Computed values

VRbCl₆ [F4̄3m, #216] by MACE-MPA-0 (machine-learned potential) => K0 5 GPa
Ba3SrAg4Te6 [Cm] by PET-OMAD-S (machine-learned potential) => cell volume per atom 31.4 A^3/atom
GaAg₂Sr [R3̄m, #166], uniaxial [11̄00] strain of +0.8% by SevenNet-0 (machine-learned potential) (remark: without LO-TO splitting) => top zone-centre optical mode 132 cm⁻¹
Al8Ge [I4/mmm] by PBEsol+D3(BJ) (remark: doubtful: it includes the strain energy of another functional's geometry) => heat of formation 0.02 eV/atom
NiIrMo₂ [I4/mmm, #139] by GGA-PBEsol (remark: without LO-TO splitting) => top zone-centre optical mode 226 cm⁻¹
ZrCa₆Se₈ [Fm3̄m, #225], -2.25% biaxial strain in (001), no Poisson relaxation by GGA-PBEsol => energy relative to the unstrained structure 10.72 meV/atom, average in-plane normal stress (+ tensile, − compressive) -3.088 GPa
cesium tribromide [P1̄, #2] by HSE => lowest ω_opt(Γ) (< 0 if imaginary) 14.42 cm⁻¹
Y6C2NO3 [C2/m], at 4 GPa by r²SCAN => unit-cell parameter a 5.988 Å, unit cell dimension b 10.38 Å, length of lattice vector c 5.958 Å, crystallographic density Dx 5.898 g/cm^3, mean NN distance 2.426 Å, shortest center-to-vertex distance in the O coordination polyhedron 2.462 Å